We ran HSE on Sn substituting for Bi in Sc4BBi2 (I4/mmm) (1 in 10) and found that its substitution energy is -0.17 eV.

We ran PET-OMat-S (machine-learned potential) on a Ga-for-Zn substitution (GaZn) in CaO5TeZn (C2/c) (on 1 of 4 sublattice sites) and found that its substitution energy is -0.66 eV.

We ran MACE-MPA-0 (machine-learned potential) on a Pd-for-Al substitution (PdAl) in AlB2 (P6/mmm) (on 1 of 24 sublattice sites) and found that its substitution energy is 1.31 eV.

We ran SevenNet-0 (machine-learned potential) on a Ni-for-Ru substitution (NiRu) in AlCoCuRu (F-43m) (on 1 of 8 sublattice sites) and found that its substitution energy is -0.99 eV.

When a Nb-for-Ta substitution (NbTa) (next to 12 Cr, 3 Hf and 1 Ta) in AlCr8HfTa2 (P3m1) (on 1 of 6 sublattice sites) is calculated with optPBE-vdW (remark: doubtful: it includes the strain energy of another functional's geometry), the substitution energy is 0.20 eV.

We ran SevenNet-l3i5 (machine-learned potential) on a Ca-for-Hf substitution (CaHf) in Co2HfSi2 (I4/mmm) (on 1 of 5 sublattice sites) and found that its substitution energy is 0.77 eV.

When a Cd-for-Al substitution (CdAl) (4-fold site) in Al5Ba5In (P-6m2) (on 1 of 15 sublattice sites) is calculated with HSE (remark: doubtful: the cells may differ in a second way, such as a distortion that only some of them made, so their differences needn't come from the stated change), the substitution energy is 0.17 eV.

We ran GGA-PBEsol on Pb substituting for Sb in Ca5Sb3 (P63/mcm) (1 in 12) and found that its substitution energy is 1.09 eV.

We ran AM05 on a Ba-for-Rb substitution (BaRb) (next to 3 Bi and 6 K) in BiK4Rb2Sb (P-6m2) (on 1 of 6 sublattice sites) (remark: doubtful) and found that its substitution energy is -0.32 eV.

We ran r2SCAN+rVV10+SOC on a Ga-for-Al substitution (GaAl) in AlInN6Sc4 (P2/m) (on 1 of 4 sublattice sites) (remark: doubtful: it includes the strain energy of another functional's geometry) and found that its substitution energy is 2.06 eV.

We ran r²SCAN on a Nb-for-W substitution (NbW) in GaO5SrW (C2/c) (on 1 of 4 sublattice sites) (remark: doubtful) and found that its substitution energy is -2.78 eV.

When a Zn-for-Ni substitution (ZnNi) (next to 4 Al and 8 Ni) in AlNi6Zr (P4/mmm) (on 1 of 24 sublattice sites) is calculated with PET-OMat-S (machine-learned potential), the substitution energy is -0.12 eV.

We ran r²SCAN on a Bi-for-P substitution (BiP) in AgEuP (P63/mmc) (on 1 of 8 sublattice sites) and found that its substitution energy is 1.14 eV.

When an Al-for-Nb substitution (AlNb) in HfNbTe4 (P-3m1) (on 1 of 4 sublattice sites) is calculated with HSE06+D3(BJ) (remark: doubtful: it includes the strain energy of another functional's geometry), the substitution energy is 0.75 eV.

When an As-for-Te substitution (AsTe) (next to 4 Cd) in Cd3Mg3Se4Te2 (P3m1) (on 1 of 8 sublattice sites) is calculated with r²SCAN, the substitution energy is 1.35 eV.

We ran r²SCAN on a Bi-for-Ru substitution (BiRu) in CaO6RuSr2 (P21/c) (on 1 of 4 sublattice sites) and found that its substitution energy is 1.16 eV.